Simulation summary

Sr3Pd2Pt2Ga4 in P-3m1 by r2SCAN meta-GGA -> volume per atom 23.5 A^3/atom